orthorhombic Co2 Fe1 Ti2 (No. 71), uniaxial strain ε = -2% along [001] by PBEsol+DMFT => largest screened d-shell local moment in the paramagnetic phase 1.034 μ_B, highest instantaneous on-site magnetic moment of the d electrons 2.010 μ_B, quasi-particle mass in units of the bare band mass 1.889
orthorhombic Co3 Mn1 Pd1 (No. 44), (010) biaxial strain, ε = -3.6% by PBEsol+DMFT => largest screened d-shell local moment in the paramagnetic phase 1.384 μ_B, highest instantaneous on-site magnetic moment of the d electrons 2.479 μ_B, quasi-particle mass in units of the bare band mass 2.110
orthorhombic Co4 Ni3 Ru1 (No. 25) by PBEsol+DMFT => largest screened d-shell local moment in the paramagnetic phase 1.102 μ_B, highest instantaneous on-site magnetic moment of the d electrons 1.697 μ_B, quasi-particle mass in units of the bare band mass 2.203
tetragonal Os1 Pd1 Sc2 (No. 123) by PBEsol+DMFT => largest screened d-shell local moment in the paramagnetic phase 0.000 μ_B, highest instantaneous on-site magnetic moment of the d electrons 0.728 μ_B, quasi-particle mass in units of the bare band mass 1.004
Mn3CuAl4 (Pmmm) by PBEsol+DMFT => largest screened d-shell local moment in the paramagnetic phase 1.988 μ_B, highest instantaneous on-site magnetic moment of the d electrons 2.570 μ_B, quasi-particle mass in units of the bare band mass 3.668
cubic In1 Ni4 Zr1 (No. 216) by PBEsol+DMFT => largest screened d-shell local moment in the paramagnetic phase 0.090 μ_B, highest instantaneous on-site magnetic moment of the d electrons 1.020 μ_B, quasi-particle mass in units of the bare band mass 1.412
orthorhombic Al4 Mn2 Ni1 Pd1 (No. 47), (001) biaxial strain, ε = +1.5% by PBEsol+DMFT => largest screened d-shell local moment in the paramagnetic phase 2.276 μ_B, highest instantaneous on-site magnetic moment of the d electrons 2.773 μ_B
Ti2Se3Te (R3m) by PBEsol+DMFT => largest screened d-shell local moment in the paramagnetic phase 0.130 μ_B, highest instantaneous on-site magnetic moment of the d electrons 1.521 μ_B
tetragonal Co1 Pt7 Si2 (No. 139) by PBEsol+DMFT => largest screened d-shell local moment in the paramagnetic phase 1.802 μ_B, highest instantaneous on-site magnetic moment of the d electrons 1.980 μ_B
monoclinic Al1 Co2 Ni1 Pt2 (No. 12), uniaxial strain ε = +1.5% along [001] by PBEsol+DMFT => largest screened d-shell local moment in the paramagnetic phase 1.027 μ_B, highest instantaneous on-site magnetic moment of the d electrons 1.666 μ_B, quasi-particle mass in units of the bare band mass 2.399
tetragonal C1 Fe2 (No. 140), P = 4 GPa by PBEsol+DMFT => largest screened d-shell local moment in the paramagnetic phase 0.755 μ_B, highest instantaneous on-site magnetic moment of the d electrons 1.903 μ_B, quasi-particle mass in units of the bare band mass 2.067
hexagonal C1 V1 (No. 187) by PBEsol+DMFT => largest screened d-shell local moment in the paramagnetic phase 0.276 μ_B, highest instantaneous on-site magnetic moment of the d electrons 1.747 μ_B, quasi-particle mass in units of the bare band mass 1.267